[r2SCAN] Nb5MnRu10B4 in P4/m: per-atom electron population of the occupied Nb(4d) states = 4.0, occupied Nb 4d band centre relative to EF = -2.99 eV, per-atom electron population of the occupied Mn(3d) states = 5.5, occupied Mn 3d band centre relative to EF = -2.73 eV, per-atom electron population of the occupied Ru(4d) states = 7.2, occupied Ru 4d band centre relative to EF = -3.14 eV
[r2SCAN+rVV10] SrSn2Cl6·5H2O in C2/c: per-atom electron population of the occupied Sn(5s) states = 1.9, normalized first moment of the occupied Sn 5s projected density of states about the VBM = -3.98 eV, per-atom electron population of the occupied Sn(5p) states = 1.1, normalized first moment of the occupied Sn 5p projected density of states about the VBM = -2.65 eV, per-atom electron population of the occupied O(2p) states = 5.0, normalized first moment of the occupied O 2p projected density of states about the VBM = -4.51 eV
[r2SCAN+U] PbMnO3 (lead manganite) in C2/c: per-atom electron population of the occupied O(2p) states = 4.9, normalized first moment of the occupied O 2p projected density of states about the VBM = -2.93 eV
[r2SCAN+rVV10] K2EuGeSe5 in P2_1/c: per-atom electron population of the occupied K(3p) states = 6.0, normalized first moment of the occupied K 3p projected density of states about the VBM = -15.28 eV, per-atom electron population of the occupied Eu(5d) states = 1.4, per-atom electron population of the occupied Eu(4f) states = 6.9, normalized first moment of the occupied Eu 4f projected density of states about the VBM = -0.11 eV, per-atom electron population of the occupied Ge(4s) states = 1.3
[r2SCAN] Pd2AgGe4 in R-3m: per-atom electron population of the occupied Pd(4d) states = 9.2, occupied Pd 4d band centre relative to EF = -4.09 eV, per-atom electron population of the occupied Ag(4d) states = 9.7, occupied Ag 4d band centre relative to EF = -5.11 eV, per-atom electron population of the occupied Ge(4s) states = 1.6, occupied Ge 4s band centre relative to EF = -8.41 eV
[r2SCAN] Ba3Pt7Al2 in R-3m: per-atom electron population of the occupied Ba(5p) states = 5.9, occupied Ba 5p band centre relative to EF = -13.55 eV, per-atom electron population of the occupied Pt(5d) states = 9.2, occupied Pt 5d band centre relative to EF = -3.23 eV, per-atom electron population of the occupied Al(3p) states = 2.2, occupied Al 3p band centre relative to EF = -4.25 eV
[r2SCAN] Pt2Cu2Ge in R-3m: per-atom electron population of the occupied Pt(5d) states = 9.1, occupied Pt 5d band centre relative to EF = -3.75 eV, per-atom electron population of the occupied Cu(3d) states = 9.8, occupied Cu 3d band centre relative to EF = -2.87 eV, per-atom electron population of the occupied Ge(4s) states = 1.5, occupied Ge 4s band centre relative to EF = -9.73 eV
[r2SCAN] Cu6Si in R-3m: per-atom electron population of the occupied Cu(3d) states = 9.8, occupied Cu 3d band centre relative to EF = -3.34 eV, per-atom electron population of the occupied Si(3p) states = 3.5, occupied Si 3p band centre relative to EF = -4.54 eV
[r2SCAN+rVV10] RbKGeBr4 in I4mm: per-atom electron population of the occupied Ge(4p) states = 1.7, per-atom electron population of the occupied Br(4p) states = 5.5, normalized first moment of the occupied Br 4p projected density of states about the VBM = -3.05 eV
[r2SCAN] TlCdAlF6 in Imma: per-atom electron population of the occupied Al(3p) states = 0.5, normalized first moment of the occupied Al 3p projected density of states about the VBM = -4.05 eV, per-atom electron population of the occupied F(2p) states = 5.7, normalized first moment of the occupied F 2p projected density of states about the VBM = -2.45 eV
[r2SCAN] Li2PaMoO6 in P-1: per-atom electron population of the occupied Pa(6d) states = 1.6, normalized first moment of the occupied Pa 6d projected density of states about the VBM = -5.43 eV, per-atom electron population of the occupied Pa(5f) states = 1.5, normalized first moment of the occupied Pa 5f projected density of states about the VBM = -3.98 eV, per-atom electron population of the occupied Mo(4d) states = 3.5, normalized first moment of the occupied Mo 4d projected density of states about the VBM = -5.39 eV
[r2SCAN] RbNaAs2O6 in C2/c: per-atom electron population of the occupied O(2p) states = 5.0, normalized first moment of the occupied O 2p projected density of states about the VBM = -2.10 eV
[r2SCAN] CeNi5Sn in P63/mmc: per-atom electron population of the occupied Sn(5s) states = 1.4, occupied Sn 5s band centre relative to EF = -8.30 eV, per-atom electron population of the occupied Sn(5p) states = 2.8, occupied Sn 5p band centre relative to EF = -3.74 eV
[r2SCAN] Ca2IrPtAl4 in Amm2: per-atom electron population of the occupied Ir(5d) states = 8.4, occupied Ir 5d band centre relative to EF = -2.87 eV, per-atom electron population of the occupied Pt(5d) states = 9.1, occupied Pt 5d band centre relative to EF = -4.06 eV, per-atom electron population of the occupied Al(3p) states = 2.4, occupied Al 3p band centre relative to EF = -2.98 eV
[r2SCAN] Eu2Si2O7 (europium pyrosilicate) in Pnma: per-atom electron population of the occupied Eu(5d) states = 1.1, normalized first moment of the occupied Eu 5d projected density of states about the VBM = -3.21 eV, per-atom electron population of the occupied Eu(4f) states = 6.2, normalized first moment of the occupied Eu 4f projected density of states about the VBM = -1.10 eV, per-atom electron population of the occupied Si(3p) states = 0.9, normalized first moment of the occupied Si 3p projected density of states about the VBM = -4.28 eV
[r2SCAN+rVV10] Ni3RhTe8 in C2/m: per-atom electron population of the occupied Te(5p) states = 4.2, occupied Te 5p band centre relative to EF = -3.57 eV
[r2SCAN+U] Cu2FeO4 in I4_1/amd: per-atom electron population of the occupied Cu(3d) states = 9.1, occupied Cu 3d band centre relative to EF = -3.71 eV, per-atom electron population of the occupied Fe(3d) states = 5.7, occupied Fe 3d band centre relative to EF = -5.52 eV, per-atom electron population of the occupied O(2p) states = 5.1, occupied O 2p band centre relative to EF = -3.25 eV
[r2SCAN+U+rVV10] C3H3MnNaO6 in P2_13: per-atom electron population of the occupied O(2p) states = 4.8, normalized first moment of the occupied O 2p projected density of states about the VBM = -4.23 eV
[r2SCAN] MgTiPd2Bi2 in I-42d: per-atom electron population of the occupied Ti(3d) states = 2.7, normalized first moment of the occupied Ti 3d projected density of states about the VBM = -1.92 eV, per-atom electron population of the occupied Pd(4d) states = 9.3, normalized first moment of the occupied Pd 4d projected density of states about the VBM = -3.95 eV, per-atom electron population of the occupied Bi(6s) states = 1.7, normalized first moment of the occupied Bi 6s projected density of states about the VBM = -11.60 eV
[r2SCAN] Pd6InBi in P4/mmm: per-atom electron population of the occupied Bi(6s) states = 1.7, occupied Bi 6s band centre relative to EF = -11.20 eV, per-atom electron population of the occupied Bi(6p) states = 2.9, occupied Bi 6p band centre relative to EF = -4.59 eV
[r2SCAN+rVV10] C10H8CaO11Zn in P2/c: per-atom electron population of the occupied O(2p) states = 4.8, normalized first moment of the occupied O 2p projected density of states about the VBM = -3.28 eV
[r2SCAN] BaTeO3 (barium tellurite) in P2_1/c: per-atom electron population of the occupied Ba(5p) states = 5.9, normalized first moment of the occupied Ba 5p projected density of states about the VBM = -10.34 eV, per-atom electron population of the occupied Te(5s) states = 1.2, normalized first moment of the occupied Te 5s projected density of states about the VBM = -7.60 eV, per-atom electron population of the occupied Te(5p) states = 2.0, normalized first moment of the occupied Te 5p projected density of states about the VBM = -3.58 eV
[r2SCAN+rVV10] PuCCl in C2/m: per-atom electron population of the occupied Pu(6d) states = 2.0, per-atom electron population of the occupied Pu(5f) states = 5.2, occupied Pu 5f band centre relative to EF = -1.40 eV, per-atom electron population of the occupied C(2p) states = 2.9, per-atom electron population of the occupied Cl(3p) states = 5.2, occupied Cl 3p band centre relative to EF = -4.77 eV
[r2SCAN] Y8C3NSe4 in R-3m: per-atom electron population of the occupied Y(4d) states = 1.7, occupied Y 4d band centre relative to EF = -3.08 eV, per-atom electron population of the occupied C(2p) states = 3.4, occupied C 2p band centre relative to EF = -1.96 eV, per-atom electron population of the occupied N(2p) states = 4.2, occupied N 2p band centre relative to EF = -3.34 eV
[r2SCAN+U] VB2O4 in C2/c: per-atom electron population of the occupied V(3d) states = 3.5, normalized first moment of the occupied V 3d projected density of states about the VBM = -0.90 eV, per-atom electron population of the occupied B(2p) states = 1.0, normalized first moment of the occupied B 2p projected density of states about the VBM = -8.12 eV, per-atom electron population of the occupied O(2p) states = 4.9, normalized first moment of the occupied O 2p projected density of states about the VBM = -6.10 eV
[r2SCAN] Sc3PtSi3 in C2/m: per-atom electron population of the occupied Sc(3d) states = 1.9, occupied Sc 3d band centre relative to EF = -2.01 eV, per-atom electron population of the occupied Pt(5d) states = 9.0, occupied Pt 5d band centre relative to EF = -4.45 eV, per-atom electron population of the occupied Si(3p) states = 3.2, occupied Si 3p band centre relative to EF = -3.44 eV
[r2SCAN] CaRh4As12 in Im-3: per-atom electron population of the occupied Rh(4d) states = 8.2, occupied Rh 4d band centre relative to EF = -3.91 eV, per-atom electron population of the occupied As(4s) states = 1.7, occupied As 4s band centre relative to EF = -11.88 eV, per-atom electron population of the occupied As(4p) states = 3.4, occupied As 4p band centre relative to EF = -4.41 eV
[r2SCAN] KNa4H5 in C2/m: per-atom electron population of the occupied K(3p) states = 6.0, normalized first moment of the occupied K 3p projected density of states about the VBM = -12.76 eV, per-atom electron population of the occupied H(1s) states = 1.6, normalized first moment of the occupied H 1s projected density of states about the VBM = -0.70 eV
[r2SCAN] Ca5Cu2Sn in I4/mcm: per-atom electron population of the occupied Cu(3d) states = 9.9, occupied Cu 3d band centre relative to EF = -2.92 eV, per-atom electron population of the occupied Sn(5s) states = 1.8, occupied Sn 5s band centre relative to EF = -7.16 eV, per-atom electron population of the occupied Sn(5p) states = 4.5, occupied Sn 5p band centre relative to EF = -1.69 eV
[r2SCAN] Zr2Cr2Si2C in C2/m: per-atom electron population of the occupied Zr(4d) states = 3.0, occupied Zr 4d band centre relative to EF = -2.73 eV, per-atom electron population of the occupied Cr(3d) states = 5.2, occupied Cr 3d band centre relative to EF = -2.43 eV, per-atom electron population of the occupied Si(3p) states = 3.0, occupied Si 3p band centre relative to EF = -3.69 eV
[r2SCAN+rVV10] C10H9ClN2O in P-1: per-atom electron population of the occupied N(2p) states = 3.3, normalized first moment of the occupied N 2p projected density of states about the VBM = -6.29 eV, per-atom electron population of the occupied Cl(3p) states = 5.1, normalized first moment of the occupied Cl 3p projected density of states about the VBM = -3.60 eV
[r2SCAN+rVV10] C13H15BrO3 in P2_1: per-atom electron population of the occupied C(2p) states = 2.7, normalized first moment of the occupied C 2p projected density of states about the VBM = -5.30 eV, per-atom electron population of the occupied H(1s) states = 0.6, normalized first moment of the occupied H 1s projected density of states about the VBM = -5.52 eV, per-atom electron population of the occupied O(2p) states = 4.4, normalized first moment of the occupied O 2p projected density of states about the VBM = -5.15 eV